Calculated properties

| compound | space group | system | functional | result | expt. |
|---|---|---|---|---|---|
| In2AlGaO6 | R3 | -1% biaxial strain in the (0001) plane | PBE+D3 | computed minimum direct band gap 2.026 eV | - |
| defect chalcopyrite cadmium thiogallate | I-4 | - | DFT-r2SCAN | direction-averaged optical dielectric constant 5.382; orientationally averaged refractive index in the long-wavelength limit 2.320; optical birefringence (extraordinary minus ordinary) 0.003 | electronic permittivity 6.2 (along c, 300 K), refractive index 2.3 (single crystal, at 500 nm, in the basal plane) |